Simulation summary

| compound | space group | theory | max. atomic spin moment m_s [Bohr magnetons] |
|---|---|---|---|
| Ba₅Eu₂Pd₁₃ | P3̄m1 | PBE+U | 6.740 |